Mo3C2 (C2/m, monoclinic) by hybrid DFT (HSE06) → density of states within about 0.2 eV of the Fermi energy 0.429 states/eV per atom
ZrO2 (P42/nmc) by DFT (r2SCAN) → ε(0) 55.9; vs experiment: static permittivity 26 (tetragonal, ceramic, 298 K, at 100 kHz)